DFT results

formula, case, method, remark, standard deviation over atoms of the initial-state Zn 1s shift [eV], lowest initial-state Zn 1s binding-energy shift (relative to their mean) [eV], highest initial-state Zn 1s binding-energy shift (relative to their mean) [eV]
a-In-Zn-O (cation ratio In:Zn = 1:1), "36 Zn atoms, defect-free, quenched sample 5", r2SCAN, not checked against measurements; a learned potential made the glass, 0.25, -0.45, 0.60